Calculated properties

We ran PBEsol + Landauer transport on Cl at the Σ5 (310)[001] symmetric tilt grain boundary in bcc Mo (substituting for Mo, 3.19 solute atoms per nm²) (remark: the same calculation in r2SCAN missed its lab check on pure metals' clean boundaries; may not be converged) and found that its ΔRA relative to the clean boundary is 0.221 fΩ m², its resistance–area product (RA) is 0.859 fΩ m², its mean electron reflectance is 52.1 % and its specific Landauer conductance (per unit area) is 0.6066 ×10¹⁵ S/m².
We ran r2SCAN ΔSCF on r2SCAN+rVV10 geometries on a C atom (in C2H5O; bonded to 2 H, O and C) of reacted EtOH (split into C2H5O (on Ta) and H (on Ta)) on bare Ta(110) (coverage 0.81 per nm²) (remark: not checked against measurements; other products may be lower) and found that its core-level C 1s binding-energy shift (relative to C bonded to 2 H, O and C in gaseous EtOH, after adding the adsorbate-free surface's work function) is -1.11 eV, its initial-state part of the C 1s shift (relative to C bonded to 2 H, O and C in gaseous EtOH, after adding the adsorbate-free surface's work function) is 1.66 eV and its final-state (screening) part of the C 1s shift (relative to C bonded to 2 H, O and C in gaseous EtOH, after adding the adsorbate-free surface's work function) is -2.77 eV.
When the gas-phase reaction CoCp(CO)2 + H2O → Co(OH)(CO)2 + CpH is calculated with ωB97M-V//PBE0-D3(BJ) (remark: not checked against measurements; unsure, as CCSD(T) disagrees; a ground state's spin is unsure), the enthalpy of reaction at 298 K is 141.2 kJ mol⁻¹, the ΔGr at 298 K and 1 bar is 121 kJ mol⁻¹, the ΔGr at 500 K and 1 bar is 107 kJ mol⁻¹ and the ΔGr at 700 K and 1 bar is 93 kJ mol⁻¹.
We ran rev-vdW-DF2 on the reaction SiCl3F* → SiCl3* + F* on Si-terminated hexagonal MoSi2(10-11) (remark: not checked against measurements) and found that its reaction energy with each species adsorbed separately is -0.25 eV.
When the etch step (*O)SiF3 + H2S(g) → *OH + SiF3(SH)(g) (H2S breaking the last Si-O back bond; once the site has reacted with 1 HF) on low-quartz SiO2 (0001) surface covered with geminal silanols at 9.7 OH groups per nm² (1.44 nm² cell) is calculated with HSE06-D3(BJ)//r2SCAN+rVV10 with a CCSD(T) cluster correction (remark: r2SCAN+rVV10 missed its lab check on barriers), the E_act (adsorbed reactants → TS) is 2.25 eV, the TS energy relative to isolated reactants is 1.81 eV and the ΔE‡_rev (adsorbed products → TS) is 1.45 eV.
We ran B2GP-PLYP-D3(BJ)//ωB97X-D3(BJ) on the gas-phase dissociative ionization e⁻ + SiCl2(OEt) → SiCl2 + OEt⁺ (rearranged) + 2 e⁻ (remark: not checked against measurements) and found that its 0 K thermochemical limit for the reaction is 9.40 eV.
We ran scalar-relativistic Hartree-Fock on a pair of neutral Na and Lu atoms in vacuum (lowest electronic state found, classical scattering by the repulsive part of the potential, by centre-of-mass energy) (remark: not checked against measurements) and found that its σMT(E = 100 eV) is 3.63 Å², its σMT(E = 300 eV) is 2.06 Å², its σMT(E = 1000 eV) is 1.06 Å² and its σMT(E = 3000 eV) is 0.530 Å².
We ran rev-vdW-DF2//PBE0-D3(BJ) on the gas-phase reaction Al2(C2H5)6 → 2 Al(C2H5)3 (remark: not checked against measurements) and found that its ΔH_diss at 298 K is 80.9 kJ mol⁻¹.
When Hf substituting for W at the unstable stacking fault for 1/2[1-11] slip on (110) in W (space group Im-3m) is calculated with r2SCAN meta-GGA (remark: not checked against measurements), the E_seg at the site nearest the fault plane, negative for binding is -0.251 eV and the Δγ per 1% of sites (dilute random solution estimate) is -3.7 mJ/m².
When B-Lu co-doped wurtzite AlN with 8.33% B and 8.33% Lu on the cation sites (stress-free, one quasi-random Al40B4Lu4N48 cell) is calculated with HSE06 hybrid DFT, the piezoelectrically stiffened longitudinal sound velocity along the c axis is 9.41 km/s.
We ran ωB97M-V//ωB97X-D3(BJ) on the electron-induced ion-pair dissociation of gaseous FeBr2(CO)2 into CO⁺ and FeBr2(CO)⁻ (remark: not checked against measurements) and found that its 0 K thermochemical limit for the reaction is 12.27 eV.
We ran r2SCAN meta-GGA on an added O atom (bonded to 5 Ti at 2.05 to 2.26 Å; in the electrode's outer plane) at O on N's site (in the electrode's outer plane) in a stack of amorphous HfO2 between TiN(001) electrodes (remark: one small model of the interface; the stack has a lower, rebuilt form) and found that its O Bader charge (ground state) is -1.40 e.
We ran GGA-PBEsol on the 180° domain wall on the (110) plane in tetragonal BaTiO3 (at -2.5% biaxial strain across the polar axis) (remark: the same calculation in r2SCAN+rVV10 missed its lab check) and found that its tanh-profile domain wall width, 2ξ is 3.1 angstrom.
When O on P's site in zinc-blende AlP (space group F-43m) (charge -1, O relaxed off the site, no free-carrier scattering, 1e20 defects/cm³) is calculated with PBEsol (partly with r2SCAN force constants) + T-matrix and Boltzmann transport (remark: the same calculation in r2SCAN missed its lab check on dopants that give free carriers), the mode-averaged phonon scattering rate at 1 THz due solely to defect-induced mass disorder is 0.013 ns⁻¹, the mode-averaged phonon scattering rate at 1.5 THz due solely to defect-induced mass disorder is 0.068 ns⁻¹, the mode-averaged phonon scattering rate at 2 THz due solely to defect-induced mass disorder is 0.24 ns⁻¹, the mode-averaged phonon scattering rate at 3 THz due solely to defect-induced mass disorder is 2.1 ns⁻¹, the mode-averaged phonon scattering rate at 4 THz due solely to defect-induced mass disorder is 9.3 ns⁻¹ and the mode-averaged phonon scattering rate at 6 THz due solely to defect-induced mass disorder is 20 ns⁻¹.
We ran r2SCAN+rVV10//rev-vdW-DF2 on Ir(211) with adsorbed BH2 (remark: the same calculation in rev-vdW-DF2 missed its lab check; some starts fell apart, so it may be short-lived) and found that its formation energy w.r.t. BH3(g) + H2(g) is -2.79 eV.
When a pair of neutral Cu and Hf atoms in vacuum (lowest electronic state found, head-on collision, by centre-of-mass energy) is calculated with scalar-relativistic CCSD(T) (remark: not checked against measurements; lacks spin-orbit coupling, which matters here), the turning-point distance for a collision energy of 3 eV is 1.759 angstrom, the turning-point distance for a collision energy of 10 eV is 1.538 angstrom and the turning-point distance for a collision energy of 30 eV is 1.315 angstrom.
When the reaction GeCl4(g) + H* → GeCl3* + HCl(g) (exchange with a surface group; the two bonds swap partners) at a surface Si atom on hydrogen-covered (110) surface of silicon (1.25 nm² cell) is calculated with transition-state theory on HSE06-D3(BJ)//r2SCAN+rVV10 (remark: not checked against measurements), the base-10 logarithm of the forward reaction rate (s⁻¹ per vacant site) for the gaseous reactant at 1 Torr and 400 °C is -12.2, the base-10 logarithm of the forward reaction rate (s⁻¹ per vacant site) for the gaseous reactant at 1 Torr and 600 °C is -8.7, the base-10 logarithm of the forward reaction rate (s⁻¹ per vacant site) for the gaseous reactant at 1 Torr and 800 °C is -6.5, the base-10 logarithm of the forward reaction rate (s⁻¹ per vacant site) for the gaseous reactant at 1 Torr and 1000 °C is -5.0, the log10 of the first-order rate constant in s⁻¹ for barrier crossing from the adsorbed state at 400 °C is -4.1 and the log10 of the first-order rate constant in s⁻¹ for barrier crossing from the adsorbed state at 600 °C is -0.1.
When the Al(C2H5)3* + RuCl2(CO)3* → Al(C2H5)3Cl* + RuCl(CO)3* step on the (100) surface of RuAl with Al termination is calculated with RPBE//rev-vdW-DF2 (remark: only an estimate, as no saddle converged), the barrier height from the separately adsorbed reactants is 0.55 eV.
When the reaction Ta(NH2)4⁺(g) → Ta(NH2)3(g) + NH2⁺(g) is calculated with ωB97M-V//ωB97X-D3(BJ) (remark: not checked against measurements), the ΔE_diss(0 K) is 10.04 eV.
When the surface reaction SiH2N(C(CH3)(NCH3))(CH3)(ads) → Me-amd(ads) + SiH2(ads) on Ru(10-15) (Me-amd: N,N'-dimethylacetamidinate) is calculated with r2SCAN+rVV10//rev-vdW-DF2 (remark: the same calculation in rev-vdW-DF2 missed its lab check; further bonds break past the saddle), the energy barrier for the surface reaction from the adsorbed initial state is 0.24 eV.
We ran PBE0-D3(BJ)//ωB97X-D3(BJ) on gaseous Mo(CO)5(PH3) (name: pentacarbonyl(phosphine)molybdenum) (remark: not checked against measurements) and found that its IE_v is 8.14 eV, its first adiabatic ionization energy is 7.87 eV and its vertical electron affinity EA_v is 0.37 eV.
We ran LAK on r2SCAN geometries on an In atom (neighbours O at 2.13, 2.19, 2.28, 2.43 and 2.61 Å; nearest metal Ga at 2.98 Å; 2.55 Å from the defect) with the most spin in its sphere at an O vacancy holding one H (charge 0; as H on metal; the missing O was bonded to 3 In and 1 Ga; nearest metals Ga at 2.2 Å, In at 2.4 Å, In at 2.5 Å, In at 2.6 Å and Zn at 3.1 Å) in a-InGaZnO (In:Ga:Zn = 1:2:1) (remark: a learned potential made the glass; it may ionize in a larger cell; this form is never the stable one in HSE06) and found that its s-like net spin within the atom's PAW radius is 0.231 electrons, its p-projected spin density integrated over the atomic PAW sphere is 0.056 electrons and its nd↑ − nd↓ in the atom's PAW sphere is -0.007 electrons.
We ran RPBE-D3(0) on r2SCAN+rVV10 geometries on a single B atom on freestanding pristine hexagonal 2L-SiO2 (remark: barely checked against measurements) and found that its adsorption energy at the most favorable site (isolated-atom reference, positive if exothermic) is 0.39 eV.
We ran HSE06 hybrid DFT on polar Pca2₁ HfO2 with cation-site fractions of 3.12% Gd and 3.12% Nb (stress-free, one quasi-random Hf30GdNbO64 cell, single domain, axis 1 the long one and 3 along the polarization as counted from fluorite) (remark: not checked against measurements) and found that its stiffness matrix element C44 is 97 GPa, its stiffness matrix element C55 is 88 GPa and its stiffness matrix element C66 is 132 GPa.
When the gas-phase bond fission of TaCl5 yielding TaCl4 + Cl is calculated with PBE0-D3(BJ)//ωB97X-D3(BJ) (remark: not checked against measurements), the bond dissociation energy at 0 K is 3.63 eV.
When an O atom (bonded to 2 In and 2 Zn at 2.02 to 2.20 Å) (the lower in coupling of 2 such) in amorphous In-Zn oxide (In:Zn = 1:1) (defect-free, quenched sample 1) is calculated with LAK on r2SCAN geometries (remark: such values missed their lab check; a learned potential made the glass), the oxygen-17 quadrupolar coupling C_Q is -3.03 MHz.
We ran transition-state theory on r2SCAN+rVV10 on the reaction AcOH → C2H3O2* + H* (AcOH = acetic acid) on NH2/NH3-terminated AlN(0001), with NH2 on 3/4 and NH3 on 1/4 of the topmost Al atoms (1.00 nm² cell, gas at 10 Pa) (remark: this method missed its lab check on sticking probabilities; the polar slab has an unscreened field) and found that its base-10 logarithm of the Arrhenius A factor for reaction from the adsorbed precursor state in s⁻¹ at 250 °C is 12.2, its lg(k/s⁻¹) for the reaction starting from the adsorbed state, 250 °C is 12.5, its log10(k_−1/s⁻¹) for the reverse step at 250 °C is 11.2 and its log10 of the site-normalized forward reaction rate in s⁻¹ at 250 °C, treating the reaction as irreversible is 4.5.
When the aqueous conversion of [Ge(HO2)(OH)5]²⁻ (octahedral, singlet, ligand bound by 1 O, protonated at O) to [Ge(O2)(OH)4]²⁻ (trigonal bipyramidal, singlet, ligand bound by 1 O) (balanced by liquid water; ligand, in any protonation state: peroxide) is calculated with ωB97M-V/SMD//B3LYP-D4 with no outer waters (remark: not checked against measurements), the standard Gibbs energy change (ΔG°, 25 °C) is 23.3 kJ mol⁻¹.
When the electron-induced breakup of a free Co(O)H2 molecule into structurally rearranged Co(O)H⁺, a neutral hydrogen atom and 2 outgoing electrons is calculated with r2SCAN-D4//ωB97X-D3(BJ) (remark: not checked against measurements; the double hybrid and the other functionals disagree; a species has a lower, rearranged form; the neutral has a lower form), the 0 K thermochemical limit for the reaction is 8.92 eV.
When an O atom (bonded to 1 In, 1 Ga and 2 Zn at 1.85 to 2.38 Å) in a-InGaZnO (In:Ga:Zn = 2:1:2) (defect-free, quenched sample 1) is calculated with HSE06 on r2SCAN geometries (remark: such values missed their lab check; a learned potential made the glass), the oxygen-17 quadrupolar coupling C_Q is 2.76 MHz.
When the gas-phase reaction Cr(acac)3 → Cr(acac)2 + acac (acac: acetylacetonato) is calculated with a collision-limit estimate on ωB97M-V//PBE0-D3(BJ) (remark: not checked against measurements), the log10 of the upper limit to the high-pressure-limit rate constant (s⁻¹) at 200 °C is -13.0, the log10 of the upper limit to the high-pressure-limit rate constant (s⁻¹) at 300 °C is -7.0 and the log10 of the upper limit to the high-pressure-limit rate constant (s⁻¹) at 400 °C is -2.7.
We ran r2SCAN + Boltzmann transport with a constant mean free path on Ca5Hg3 (space group I4/mcm) (r2SCAN structure) (remark: not checked against measurements) and found that its transverse ordinary magnetoresistance Δρ/ρ0 (three-axis mean, B × mean free path = 100 T·nm) is 7.8 %, its transverse ordinary magnetoresistance Δρ/ρ0 (three-axis mean, B × mean free path = 1000 T·nm) is 120 %, its three-axis-averaged longitudinal orbital magnetoresistance at Bλ = 100 T·nm is 3.4 % and its three-axis-averaged longitudinal orbital magnetoresistance at Bλ = 1000 T·nm is 33 %.